Simulation summary

Compound	Space group	Method	Other spins edge below the valence band top [eV]	Other spins edge above the conduction band bottom [eV]
Rb3RuO5	P3_121	r2SCAN	0.05	0.00
Cs2KNpF6	R-3m	r2SCAN+U	5.07	0.10
K3FeV2O8	P-3m1	r2SCAN+U	0.09	1.61
RbBiNiCl6	P312	r2SCAN+U+rVV10	0.06	1.02